Computed values

Nb(CH3)Cl2 adspecies on the Si termination of NbSi2(10-12) / r²SCAN+rVV10//rev-vdW-DF2 (remark: the same calculation in rev-vdW-DF2 missed its lab check; the surface itself rearranges) / formation energy taking Nb(s), CH4(g), HCl(g) and H2(g) as the reference states -3.26 eV
gaseous SnCl3(OPh), name: trichloro(phenoxo)tin / ωB97M-V//ωB97X-D3(BJ) / C 2p component of the MO emptied upon vertical ionization 82 % / O 2p component of the MO emptied upon vertical ionization 13 % / RMS radius of the orbital vacated by vertical ionization 2.0 Å
the gas-phase dissociative ionization e⁻ + OCH2CF3 → CF3CHO⁺ + H + 2 e⁻, parent molecule: 2,2,2-trifluoroethoxyl radical / r²SCAN-D4//ωB97X-D3(BJ) (remark: not checked against measurements) / thermochemical onset at 0 K 11.90 eV
bare alpha-Al2O3 (0001), C atom (bonded to 3 F and C; one of 2 alike) of intact adsorbed hexafluoroacetylacetone (enol), coverage = 0.73/nm2 / PBEsol ΔSCF on r²SCAN+rVV10 geometries (remark: its lab check passed, but had no case like this; at best metastable, as a reacted form is lower; a bond of the surface opens; less sure, as electrons probably drifted into a level that the hole pulls down) / C 1s core-electron binding energy (CEBE) from the adsorbate-free substrate's vacuum level on a scale anchored to one measured line 297.73 eV
sinoite (disilicon dinitride oxide), antisite N on the O sublattice (N_O), charge-state-specific ground-state geometry / DD-r²SCAN (remark: the supercell may bias an open shell's anisotropy; not checked against measurements) / biaxial strain coefficient of the formation energy, (001) plane, tensile strain positive, charge state q = 0 -70 meV/% / formation energy change per unit tensile strain under [100] uniaxial stress, defect charge 0 -35 meV/%
bcc Mo(110) / fluorite PtAl2(110) junction, stack order bottom → top, 14:4 coincidence-lattice match, strained by at most 2.5%, twist angle 14° between consecutive crystals' close-packed rows / PBEsol (remark: the same calculation in r2SCAN missed its lab check; an idealized interface) / work of adhesion between the lower Mo and the upper PtAl2 3.58 J m-2
Ga-Zn-O in the amorphous phase (Ga:Zn at. ratio 5:1), O atom (neighbours Ga at 1.85 Å (which has 5 O), Ga at 1.86 Å (5 O), Zn at 1.99 Å (4 O); 2.82 Å from the defect) at an O vacancy (charge +1; the missing O was bonded to 2 Ga and 2 Zn; nearest metals Ga at 1.8 Å, Zn at 2.0 Å, Zn at 2.2 Å, Ga at 2.3 Å and Ga at 3.2 Å) / r2SCAN (remark: a learned potential made the glass; this form is never the stable one in HSE06) / spin-up minus spin-down s-electron count in the atomic PAW sphere 0.010 electrons / spin-up minus spin-down p occupancy of the atom's PAW sphere 0.071 electrons
Si(100)-(2×1) with two H per dimer, one on each dimer atom, reaction Si-H* + MoO2Cl2 → Si-(MoO2Cl2·H)*, simulation cell cross-section 1.18 nm² / optB88-vdW//r²SCAN+rVV10 (remark: r2SCAN+rVV10 missed its lab check on barriers; a lower, reacted state exists) / transition-state energy relative to the adsorbed state 0.69 eV